DFT results

## LiGe10MoTe8Se4 (P3m1)
r2SCAN+rVV10 results
formation enthalpy: -0.16 eV/atom

## Li3Ba2AgTe4 (P-3m1)
r2SCAN+rVV10 results
elastic shear modulus: 18 GPa
Young's modulus of elasticity: 45 GPa

## ScIr3B (Pm-3m)
DFT-r2SCAN results
net magnetic moment μ: 0.00 μB/atom

## Sb2Si2O7 (P-1)
DFT-r2SCAN results
net magnetic moment μ: 0.00 μB/atom

## (221)-oriented L12 Ni3Ge surface
r2SCAN+rVV10 results
electron work function: 4.70 eV

## YPd (Pnma)
DFT-r2SCAN results
remark: metallic, and in good metals electrons carry most of the heat
κ_e (Wiedemann–Franz, 300 K): 27.00 W/(m K)
average sound velocity v_m: 2.18 km/s
longitudinal sound velocity along the fastest direction: 4.47 km/s
minimum sound velocity over all directions: 1.60 km/s
polycrystalline specific acoustic impedance ρv_L: 30.3 MRayl
κ_min (Cahill, 300 K): 0.54 W/(m K)

## Li12HgCd5S12 (P-42m)
r2SCAN+rVV10 results
crystal density: 3.55 g/cm3
decomposition energy (negative if stable): 24 meV/atom
cohesion energy: 3.29 eV/atom

## alpha-gallium fluoride, H(i)
the study of a defect in DD-RSH-CAM (with r2SCAN+rVV10's lattice and size correction) results
DD-RSH-CAM donor level of H_i below the conduction band minimum: 2.57 eV
acceptor charge transition level (CTL) of the defect above E_V in DD-RSH-CAM: 10.01 eV
deepest defect level from the nearest band edge (DD-RSH-CAM): 2.57 eV
DD-RSH-CAM formation energy of H_i⁺ at the VBM referenced to H2 gas: -6.71 eV

## Rh3CuGa6 (P3m1)
DFT-r2SCAN results
volume: 15.3 Å3/atom

## CdZnSn2N4 (I-4)
DFT-HSE06 results
computed smallest direct band-gap energy E_g,dir: 0.90 eV
computed band gap including spin-orbit coupling: 0.90 eV

## Pb2SnO4 (P42/mbc)
DFT-r2SCAN results
crystal density: 8.06 g/cm3
cohesion energy: 4.43 eV/atom

## Mn8Ga2Al7Sn (Cmcm)
DFT-r2SCAN results
formation enthalpy: -0.24 eV/atom

## (100)-oriented MgIr2S4 surface (Fd-3m), alternative slab cut
DFT-r2SCAN results
remark: may be polar
surface energy σ: 1.20 J/m²

## PbCd2S3 (Pmn21), carriers: holes
HSE06 with spin-orbit coupling where it matters, averaged at 300 K, over all directions results
direction-averaged hole mass from HSE06: 0.69 mₑ

## Pt2Ge (P-3)
DFT-r2SCAN results
crystal density: 16.39 g/cm3
decomposition energy (negative if stable): 56 meV/atom
cohesion energy: 5.45 eV/atom
DOS at the Fermi level: 0.18 per eV per atom

## HfTe (R-3m)
r2SCAN+rVV10 results
crystal density: 9.32 g/cm3
cohesion energy: 5.02 eV/atom
DOS at the Fermi level: 0.84 per eV per atom